Calculations on a near-interface Sb_Si defect on a Si DB site (three N neighbors) in the SiO₂/Si₃N₄ stack (6.8 Å into the amorphous Si3N4 from interface 1) with TASK (remark: one site in one model; a metastable level in HSE06; the same calculation in HSE06 missed its lab check) yield a Fermi level above the amorphous Si₃N₄ VBM at which charge states 0 and -1 have equal formation energy of 2.52 eV.